| Formula | Space group | System | Functional | Remark | Result | experiment |
|---|---|---|---|---|---|---|
| Hg1 I1 In1 Te1 | P3m1, #156 | +1.6% biaxial strain in the (0001) plane | MGGAC | - | hole mass (harmonic mean over directions) 0.397 m_e | - |
| Ni1 Pt2 Si3 Zr3 | Imm2, #44 | - | TASK | doubtful | hole mass (harmonic mean over directions) 0.687 m_e | - |
| Ga1 N8 Sc1 Y6 | P3m1, #156 | on the lattice of ScIn6GaN8 | r²SCAN | - | hole mass (harmonic mean over directions) 2.697 m_e; median energy of the optical transitions 6.464 eV | - |
| C1 In2 N2 O2 | P6_3/mmc, #194 | - | HSE | doubtful | hole mass (harmonic mean over directions) 1.345 m_e | - |
| As2 O6 Pb1 | P-31m, #162 | - | GGA-PBEsol | - | hole mass (harmonic mean over directions) 0.611 m_e | - |
| Pt2 S4 Se2 Sn1 | P3m1, #156 | -0.75% biaxial strain in the (0001) plane | rev-vdW-DF2 | - | hole mass (harmonic mean over directions) 0.971 m_e; energy relative to the unstrained cell 1.244 meV/atom; mean in-plane stress, positive in tension -1.279 GPa | - |
| alpha-SrSiO3 | C2/c | +2.4% uniaxial strain along [010], other dimensions held | r²SCAN | doubtful | hole mass (harmonic mean over directions) 4.711 m_e | - |
| AlB2N3 | C2/m | at 1 GPa | r2SCAN+rVV10 | doubtful | hole mass (harmonic mean over directions) 1.023 m_e | - |
| Lu1 N1 O2 Si1 | Imma, #74 | - | r²SCAN | - | hole mass (harmonic mean over directions) 0.597 m_e; median energy of the optical transitions 9.670 eV | - |
| nitronium nitrate (nitrogen pentoxide) | P6_3/mmc, #194 | at 1 GPa | r2SCAN+D3(BJ) | doubtful | hole mass (harmonic mean over directions) 3.025 m_e | - |
| Bi2 O6 Pb1 Sr1 | R3, #146 | - | GGA-PBEsol | - | hole mass (harmonic mean over directions) 5.647 m_e; median energy of the optical transitions 5.192 eV | - |
| Ga2Te2ClBr | P-1 | P-1 order with 50% unlike pairs | r2SCAN+D3(BJ) | - | hole mass (harmonic mean over directions) 0.521 m_e; energy relative to the Cm order 0.294 meV/atom | - |
| Br2 Cl4 K2 S1 | I4/mmm, #139 | - | HLE16 | - | hole mass (harmonic mean over directions) 2.132 m_e | - |
| Ba1 F2 Li2 S2 Sr1 | P4mm, #99 | - | LDA | - | hole mass (harmonic mean over directions) 0.935 m_e | - |
| C2H5F6N2As | P21/c | - | rVV10 | doubtful | hole mass (harmonic mean over directions) 8.188 m_e | - |
| Al1 Bi1 Hf1 Pt2 Zr1 | I-4, #82 | - | r²SCAN | - | hole mass (harmonic mean over directions) 0.545 m_e | - |
| Cs2SH2Br4 | I4/mmm | - | HSE | doubtful: two programs disagree under PBEsol | hole mass (harmonic mean over directions) 2.971 m_e | - |
| C7H10O5 | P1 | - | GAM | doubtful | hole mass (harmonic mean over directions) 6.961 m_e | - |
| MgTe | F-43m | at 1.5 GPa | r²SCAN | - | hole mass (harmonic mean over directions) 0.458 m_e | - |
| InAl4As4Sb | I-4m2 | +0.8% biaxial strain in the (001) plane | GGA-PBEsol | - | hole mass (harmonic mean over directions) 0.171 m_e; energy relative to the unstrained cell 0.900 meV/atom; mean in-plane stress, positive in tension 0.723 GPa | - |
| Al4 Cd1 Sb4 Se1 | R3m, #160 | -2.4% uniaxial strain along [11-20] | GGA-PBEsol | - | hole mass (harmonic mean over directions) 0.183 m_e; energy relative to the unstrained cell 3.919 meV/atom; uniaxial stress, positive in tension -1.786 GPa | - |
| α-tin monosulfide | Pnma, #62 | -1.6% biaxial strain in the (001) plane | GGA-PBEsol | doubtful: it relaxed to a cell whose proportions differ from the given one's by over 8% | hole mass (harmonic mean over directions) 0.252 m_e; energy relative to the unstrained cell 2.145 meV/atom; mean in-plane stress, positive in tension -0.895 GPa | unstrained SnS (orthorhombic, Pnma): hole mass = 0.95 m_e (density-of-states) |
| As2 Fe2 Se1 Te1 | P-1, #2 | - | GGA-PBEsol | - | hole mass (harmonic mean over directions) 1.130 m_e | - |
| Pb3 S2 Te3 Zn2 | Cm, #8 | - | r²SCAN | - | hole mass (harmonic mean over directions) 0.615 m_e | - |
| orthorhombic germanium selenide | - | -1.5% uniaxial strain along [010] | TM | - | hole mass (harmonic mean over directions) 0.970 m_e | - |
| scheelite-type yttrium orthovanadate | I4_1/a, #88 | - | TASK | - | hole mass (harmonic mean over directions) 2.467 m_e | - |
| Cd3 Pb1 S2 Se2 | R3m, #160 | - | GGA-PBEsol | - | hole mass (harmonic mean over directions) 0.651 m_e | - |
| YSeCl | Pmmn | - | LDA | doubtful | hole mass (harmonic mean over directions) 0.659 m_e | - |
| ordered ZnSe0.5S0.5 | P-4m2, #115 | - | GGA-PBEsol | - | hole mass (harmonic mean over directions) 0.297 m_e | - |
| Br2 Cl2 K2 Mg1 | I4/mmm, #139 | - | r²SCAN | - | hole mass (harmonic mean over directions) 1.811 m_e | - |
| C18H14O2Se2 | P-1, #2 | -1.5% biaxial strain in the (010) plane | rVV10 | doubtful | hole mass (harmonic mean over directions) 1.216 m_e | - |
| γ-magnesium hydride | Pbcn, #60 | -0.8% uniaxial strain along [010] | r2SCAN+D4 | - | hole mass (harmonic mean over directions) 1.134 m_e; energy relative to the unstrained cell 0.198 meV/atom; uniaxial stress, positive in tension -0.645 GPa | - |